Calculated properties

Q: What does r2SCAN meta-GGA give for Al10Rh2Sr in Cmcm?
A: The incompressibility is 110 GPa.

Task: estimate the r2SCAN+rVV10 with the gap of HSE06, with independent particles result for PbHoCuSe3 in Pnma (gap: HSE06).
Answer: film thickness required to reach an optical density of 3 at 193 nm 51 nm, index of refraction of the film at 193 nm 1.61 and thin-film extinction coefficient (k) at λ = 193 nm 2.13

Q: What does r2SCAN+rVV10 give for Zr3N4(302) surface in Pnma (remark: may be polar)?
A: The surface energy per unit area is 2.11 J/m².

Task: estimate the G₀W₀@r2SCAN result for AlAg3 in P6_3/mmc.
Answer: excited-electron lifetime at 2 eV from one-shot GW 11.7 fs, G0W0 electron inelastic mean free path at 2 eV 11.9 nm, G0W0 electron inelastic mean free path at 5 eV 3.3 nm, τh at 2 eV (G₀W₀) 10.1 fs and hole λ_inel (2 eV, G₀W₀) 10.0 nm

Task: estimate the Meep, on r2SCAN result for gamma-Ga.
Answer: image contrast of the mask's dense lines 93.8 % and mask-induced best-focus difference between two pitches 19.3 nm

Task: estimate the r2SCAN, from the elastic constants result for Sn5Te6 in R-3m.
Answer: compressional wave speed in the polycrystal 2.61 km/s, vt (polycrystal) 1.29 km/s and Debye temperature θD calculated from elastic constants 131 K

Task: estimate the r2SCAN meta-GGA result for TaIrO4 in I4_1md.
Answer: total magnetic moment per atom 0.00 μB/atom

Task: estimate the r2SCAN meta-GGA result for Pb3Zr5Si in P6_3/mcm.
Answer: mass density 9.26 g/cm3, energy above the convex hull of competing phases -43 meV/atom, cohesive energy 5.19 eV/atom and electronic density of states at the Fermi level N(EF) 0.58 per eV per atom

Task: estimate the r2SCAN+U result for BaMn2O9As2 in C2 (remark: the magnetic order is undecided).
Answer: total magnetic moment per atom 0.57 μB/atom

Task: estimate the r2SCAN meta-GGA result for SrAs2P in P-1.
Answer: formation energy per atom -0.72 eV/atom

Task: estimate the HSE06 with spin-orbit coupling where it matters, averaged at 300 K, over all directions result for MoZn3N4 in Pmn2_1.
Answer: avg. mh* at the HSE06 level 1.43 m_e

Task: estimate the r2SCAN+rVV10 result for Ga2Mg2Se5 in P-3m1.
Answer: κL along the highest-κ direction at 300 K (r2SCAN, BTE) 7.49 W m-1 K-1